Task: estimate the r2SCAN+rVV10//rev-vdW-DF2 result for the reaction Co(CO)3(NO)(g) + 2 SiCl4(g) + 5 H2(g) → CoSi2(s) + 3 CO(g) + 1/2 N2(g) + 8 HCl(g) + H2O(g) (remark: this method missed its lab check, putting depositions too far uphill).
Answer: electronic energy of reaction 5.17 eV, reaction free energy at 200 °C with each gas at 1 bar 1.89 eV, reaction free energy at 300 °C with each gas at 1 bar 1.20 eV and reaction free energy at 400 °C with each gas at 1 bar 0.53 eV